{"compound": "iron chromium oxide Fe₃Cr₃O₈", "space_group": "R-3m", "method": "DFT-r2SCAN", "largest site-resolved magnetic moment [Bohr magnetons]": 3.52, "saturation magnetisation μ_0M_s [T]": 0.36, "modulus of the electron spin polarization P(EF) [%]": 33, "E(lowest non-FM order) − E(FM) [meV per magnetic atom]": -105}